Simulation summary

Task: estimate the r2SCAN ΔSCF on r2SCAN+rVV10 geometries result for an I atom (bonded to Hf, and to 2 Ir of the surface; one of 2 alike) of intact adsorbed HfI4 on 0.25 ML O(fcc)/Ir(111)-(2×2) (coverage 0.98 per nm²) (remark: not checked against measurements; partly dissociated, with a bond stretched by over 18%; at best metastable, as a reacted form is lower; a bond of the surface opens).
Answer: ΔE_B(I 3d5/2) relative to Hf-bonded I in HfI4 gas with the surface's pre-adsorption work function added -1.20 eV, initial-state component of the I 3d5/2 binding energy shift with respect to I bound to Hf in gaseous HfI4, vacuum-referenced by adding the adsorbate-free surface's work function 1.59 eV and final-state contribution to the I 3d5/2 core-level shift relative to I bonded to Hf in gas-phase HfI4, with the work function of the adsorbate-free surface added -2.79 eV